First-principles data

When a Ga-on-Hf substitution paired with an Y-on-Zr substitution in ordered Hf0.5Zr0.5O2 (Pc, monoclinic) (polar orthorhombic phase, Hf and Zr in alternate (001) planes, charge -1, spin 1/2, about C1 symmetry, nucleus: O with 1 Hf at 2.04 Å, 1 Ga at 2.06 Å and 1 Zr at 2.19 Å, 2.58 Å from the atom with the most spin) is calculated with HSE06 (remark: this charge is never the stable one), the p contribution to the site's PAW-sphere spin magnetisation is 0.062 electrons.
When a Mg-on-Ga substitution paired with a F interstitial in wurtzite gallium nitride (charge -1, spin 1/2, about Cs symmetry, nucleus: N with 4 Ga at 1.94 to 1.96 Å, 2.77 Å from the atom with the most spin) is calculated with HSE06, the p contribution to the site's PAW-sphere spin magnetisation is 0.053 electrons.
When Zn on Ge's site in rutile GeO2 (P42/mnm) (charge -1, spin 1/2, about D2h symmetry, nucleus: O with 2 Ge at 1.80 Å and 1 Zn at 2.02 Å, 2.02 Å from the atom with the most spin, mean of 2 alike) is calculated with HSE06, the p contribution to the site's PAW-sphere spin magnetisation is -0.002 electrons.
We ran HSE06 on a Mg-on-Ga substitution paired with a Mg-on-Ga substitution in β-gallium(III) oxide (charge +1, spin 3/2, on the Ga site with 6 O at a mean 2.00 Å and the Ga site with 6 O at a mean 2.00 Å, about C1 symmetry, nucleus: O with 2 Ga at 1.91 to 2.10 Å and 1 Mg at 2.14 Å, 3.15 Å from the atom with the most spin) and found that its p contribution to the site's PAW-sphere spin magnetisation is 0.697 electrons.
When a missing O atom paired with a missing Si atom in ZrSiO4 (zirconium silicate) (I41/amd, tetragonal) (charge -3, spin 1/2, about Cs symmetry, nucleus: O with 1 Si at 1.60 Å and 2 Zr at 2.12 to 2.26 Å, 5.82 Å from the atom with the most spin) is calculated with HSE06, the p contribution to the site's PAW-sphere spin magnetisation is 0.003 electrons.
We ran HSE06 on a B-on-Si substitution paired with a Li interstitial in low quartz (silica) (charge +1, spin 1/2, about C1 symmetry, nucleus: O with 2 Si at 1.60 to 1.63 Å, 2.51 Å from the atom with the most spin) and found that its p contribution to the site's PAW-sphere spin magnetisation is 0.062 electrons.
When a Si antisite on the C site paired with an O interstitial in 4H-silicon carbide (4H polytype, charge -1, spin 1/2, on the hexagonal site of C, about Cs symmetry, nucleus: O with 4 Si at 1.82 to 1.90 Å, part of the defect, 1.82 Å from the atom with the most spin) is calculated with HSE06 (remark: this charge is never the stable one), the p contribution to the site's PAW-sphere spin magnetisation is 0.122 electrons.
When an Y-on-Hf substitution paired with a Zr-on-Hf substitution in ferroelectric orthorhombic hafnia (charge +1, spin 1, about C1 symmetry, nucleus: O with 3 Hf at 2.13 to 2.27 Å and 1 O at 2.34 Å, with the most spin) is calculated with HSE06 (remark: the electron may be partly the host's own), the p contribution to the site's PAW-sphere spin magnetisation is 0.495 electrons.
We ran HSE06 on a Ge-on-Al substitution paired with a Ge-on-Al substitution in α-aluminum oxide (charge -1, spin 1/2, about C1 symmetry, nucleus: O with 3 Al at 1.81 to 1.97 Å and 1 Ge at 1.97 Å, 1.97 Å from the atom with the most spin) (remark: this charge is never the stable one) and found that its p contribution to the site's PAW-sphere spin magnetisation is 0.085 electrons.
We ran HSE06 on an Ag-on-Zn substitution paired with a Mg-on-Zn substitution in wurtzite zinc oxide (P63mc, hexagonal) (charge +1, spin 1, about C1 symmetry, nucleus: O with 3 Zn at 2.02 to 2.03 Å and 1 Ag at 2.13 Å, 2.13 Å from the atom with the most spin, mean of 2 alike) and found that its p contribution to the site's PAW-sphere spin magnetisation is 0.354 electrons.
We ran HSE06 on a C-on-O substitution paired with a Ge-on-Zr substitution in m-zirconium dioxide (charge -1, spin 1/2, on the O site with 4 Zr at a mean 2.21 Å, about C1 symmetry, nucleus: O with 3 Zr at 2.08 to 2.15 Å, 2.61 Å from the atom with the most spin) (remark: this charge is never the stable one) and found that its p contribution to the site's PAW-sphere spin magnetisation is 0.054 electrons.
We ran HSE06 on a Ru-on-Ti substitution in rutile titanium dioxide (charge +1, spin 3/2, about D2h symmetry, nucleus: O with 1 Ru at 1.93 Å and 2 Ti at 2.00 to 2.02 Å, 1.93 Å from the atom with the most spin, mean of 4 alike) and found that its p contribution to the site's PAW-sphere spin magnetisation is 0.118 electrons.
We ran HSE06 on a Mg-on-B substitution paired with a missing N atom in hexagonal boron nitride (at the measured lattice, charge +1, spin 1/2, about Cs symmetry, nucleus: N with 3 B at 1.44 Å, 2.44 Å from the atom with the most spin, mean of 2 alike) and found that its p contribution to the site's PAW-sphere spin magnetisation is 0.020 electrons.
When a Ge-on-Al substitution paired with a Ge-on-Al substitution in 2H-aluminum nitride (charge -1, spin 1/2, about Cs symmetry, nucleus: N with 3 Al at 1.81 to 1.93 Å and 1 Ge at 1.88 Å, 1.88 Å from the atom with the most spin) is calculated with HSE06 (remark: this charge is never the stable one), the p contribution to the site's PAW-sphere spin magnetisation is 0.069 electrons.
When a Cu-on-La substitution in hexagonal lanthana (P-3m1, trigonal) (charge +1, spin 1/2, about C1 symmetry, nucleus: O with 5 La at 2.68 to 2.81 Å and 2 O at 2.92 to 2.98 Å, with the most spin) is calculated with HSE06 (remark: a lower, rearranged state exists), the p contribution to the site's PAW-sphere spin magnetisation is 0.694 electrons.
We ran HSE06 on Hg on Si's site in β-Si3N4 (P63/m) (charge 0, spin 1, about Cs symmetry, nucleus: N with 2 Si at 1.73 Å and 1 Hg at 2.16 Å, with the most spin) and found that its p contribution to the site's PAW-sphere spin magnetisation is 0.492 electrons.